Calculated properties

bare (110) face of GaAs, surface Ga atom (bonded to 3 As, and to O of the adsorbate; 0.5 Å below the adsorbate-free surface's top heavy atom) beside reacted H2O2 (split into H2O (on Ga) and O (on As and Ga)), coverage 0.74 × 10¹⁴ cm⁻² by r2SCAN on r2SCAN+rVV10 geometries (remark: other products may be lower) => ground-state Bader charge of Ga 0.82 e, final-state Bader charge of Ga, including the core-hole charge 0.78 e